In experiments on Cu5Si (γ, β-Mn type, P4132), the density is 7.94 g/cm³. r2SCAN meta-GGA gives Cu5Si [P-62m] a lattice parameter along the a axis of 4.396 Å, a cell length c of 4.127 Å, a crystallographic density Dx of 8.314 g cm⁻³, a mean nearest-neighbor separation of 2.511 Å, a shortest bond length from Cu to its first coordination sphere of 2.491 Å and a distance from Cu to its farthest first-shell neighbor of 2.562 Å. r2SCAN meta-GGA gives IrTi [No. 65] a lattice parameter along the a axis of 5.936 Å, a b-axis lattice constant of 6.844 Å, a cell length c of 2.923 Å, a crystallographic density Dx of 13.43 g cm⁻³, a mean nearest-neighbor separation of 2.656 Å and a shortest bond length from Ir to its first coordination sphere of 2.656 Å. r2SCAN meta-GGA gives GeMg2N4Sn [No. 31] ([100] axis strained uniaxially by -1.5%) a lattice parameter along the a axis of 6.434 Å, a b-axis lattice constant of 5.881 Å, a cell length c of 5.344 Å, a crystallographic density Dx of 4.861 g cm⁻³, a mean nearest-neighbor separation of 1.935 Å and a shortest bond length from Ge to its first coordination sphere of 1.859 Å. r2SCAN meta-GGA predicts that AlGaN2 [No. 129] (biaxially strained by -0.8% in the (001) plane) has a lattice parameter along the a axis of 2.897 Å, a cell length c of 8.347 Å, a crystallographic density Dx of 5.911 g cm⁻³, a mean nearest-neighbor separation of 2.027 Å, a shortest bond length from N to its first coordination sphere of 2.006 Å and a distance from N to its farthest first-shell neighbor of 2.175 Å.